| Compound | Case | Theory | Remark | TS Rh···O distance (bond cleavage) [angstrom] | r(O···H) of the newly forming bond in the transition structure [angstrom] | TS imaginary mode frequency with a frozen slab (absolute value) [cm^-1] | Transition-state net Bader charge of the adsorbate [e] | E$_{ZPE}$(TS) − E$_{ZPE}$(IS) [eV] |
|---|---|---|---|---|---|---|---|---|
| reaction Rh(acac)* + H* → Rh* + Hacac* on Rh(211) | Hacac: acetylacetone (enol), acac: acetylacetonate | rev-vdW-DF2 | the saddle is only one stage's, and another may be higher; DFT didn't follow the whole path | 2.01 | 1.53 | 730 | -0.21 | -0.10 |